First-principles data

* Sr$_4$P$_3$N (Cm, #8): PET-OMAD-S (machine-learned potential) (remark: doubtful: the cell and its end members may not have kept one structure) E$_{mix}$ (ref. SrN and SrP, both C2/m) 7.843 meV/atom